Computed values

free-standing (0001) film of 6 cation layers cut from hexagonal (P-3m1) La₂O₃, bare (2×2) cell, 1 Lu_La per 53 Å², dopants in the cation layer beneath the outermost one, indexed on a 3.9 × 3.9 × 6.1 Å cell by r2SCAN+rVV10 (remark: this method missed its lab check) → segregation energy from the film's middle (negative if favorable) -0.165 eV per Lu